Computed values

compound  symmetry  case  theory  remark  result  experimental value
alpha-boron  R-3m, no. 166  Co substitutional (CoB) (7-fold site), 1 in every 48 substituted  PBE0  -  theoretical largest energy gap near the Fermi level 2.404 eV; theoretical energy gap between occupied and unoccupied states 2.404 eV  undoped B (β, R-3m): band gap = 1.53 eV (direct)
NiPSe3 (nickel phosphorus triselenide)  C2/m, no. 12  -  HSE06  not the ground state  theoretical largest energy gap near the Fermi level 1.597 eV; theoretical energy gap between occupied and unoccupied states 1.597 eV; max. atomic spin moment m_s 1.495 Bohr magnetons  optical gap = 1.2 eV